DFT results

| formula | space group | case | theory | remark | result | measured |
|---|---|---|---|---|---|---|
| MgCd2Co3O6 | Cm | - | PET-OMat-S (machine-learned potential) | - | arithmetic mean of the Voigt and Reuss shear moduli 27.45 GPa; VRH Young's modulus 76.07 GPa; highest phonon frequency at q = 0 for the cell used in the calculation 541.9 1/cm | - |
| Mg2Hg2S3Se | R3m | (11-20) surface, 6.3 Å film | PBE | - | electron affinity 4.19 eV | - |
| orthorhombic Li7Sn2 | #65 | V_Sn⁰ center (next to 14 Li), 36-atom cell, Li-rich growth conditions | PET-OMat-S (machine-learned potential) | - | defect formation energy 0.72 eV | - |
| LaNi2P2 | I4/mmm | neutral Ni vacancy, 25-atom cell | PBE | - | electronic DOS in a window of about ±0.4 eV centered on the Fermi energy 0.461 states/eV per atom | - |
| strontianite (strontium carbonate) | - | (001) surface, 4.2 Å thick film | PBEsol | - | electron affinity 1.16 eV | - |
| zinc-blende gallium antimonide (110) | - | 4.3 Å thick film | PBEsol | - | electron affinity 3.92 eV | electron affinity 4.06 eV (single crystal, (110) face, photoelectric threshold minus gap) |
| Bi3SbSTe5 | P1 | neutral Bi vacancy (site 2 of 3), 30-atom cell | r2SCAN+rVV10 | doubtful: the moment doesn't fit the electron count, so bands are partly filled on this k-mesh | theoretical largest eigenvalue gap in the neighborhood of the Fermi level 0.295 eV; theoretical energy separation between the highest filled and lowest empty states 0.000 eV | - |
| triclinic Cd3Hg3Se2Te4 | #1 | I_Se center (site 1 of 2), substituted fraction x = 1/4 | r2SCAN+D3(BJ) | - | theoretical energy separation between the highest filled and lowest empty states 0.000 eV | - |